Simulation summary

With LDA, we obtain for monoclinic In2GaAlO6 in No. 8 (remark: doubtful: it includes the strain energy of another functional's geometry) an E_form of -2.21 eV per atom.

With PET-MAD-S 1.6 (machine-learned potential), we obtain for rhombohedral ordered Ta0.4Nb0.6N in No. 166 an E_form of -1.09 eV per atom.

Calculations on monoclinic Tl3Cu5O4 in No. 5 with PBE (remark: doubtful: it includes the strain energy of another functional's geometry) yield an E_form of -0.46 eV per atom.

Calculations on rhombohedral Ba10P5ClBr4 in No. 166 with PET-OMat-S (machine-learned potential) yield an E_form of -1.66 eV per atom.